Simulation summary

DFT (r2SCAN) run on BaLaCuSe3 (space group Pnma) finished: volume = 28.2 Å³/atom
DFT (r2SCAN) run on ordered In0.5Al0.5O (space group R-3m), neutral O vacancy, O-rich finished: defect formation energy = 5.19 eV
derived from HSE06, and from the study of a defect (r²SCAN, against HSE06's band edges, with one trapped carrier's self-interaction removed) run on La2MgO4 (space group Cmce), Ca substitutional on La finished: impurity acceptor level depth, measured from the closest band edge = 0.88 eV
hybrid DFT (HSE06) run on LiDyW2O8 (space group P2/c) (remark: 4f levels left out) finished: calculated smallest valence-to-conduction band separation at the same k-point = 5.19 eV, calculated Eg^SOC = 5.03 eV
DFT (r2SCAN) run on NaZn2F6 (space group P-31m) finished: E_f = -2.39 eV/atom
hybrid DFT (HSE06) run on strontianite (SrCO3) (space group Pnma) finished: calculated smallest valence-to-conduction band separation at the same k-point = 6.50 eV, calculated Eg^SOC = 6.48 eV, ρ = 3.74 g/cc, ΔE vs. competing phases = -461 meV atom⁻¹ [experiment: density = 3.7 g/cm³ (288 to 298 K)]
DFT (r2SCAN) run on Rb2PtAs2 (space group Cmcm) finished: calculated E_gap = 0.72 eV
DFT (r2SCAN) run on Lu3Pd (space group Pnma), (011) slab finished: E_surf = 1.25 J/m^2